Computed values

formula; symmetry; functional; remark; energy of formation [eV/atom]
V2Al; I4/mcm; AM05; doubtful; 0.09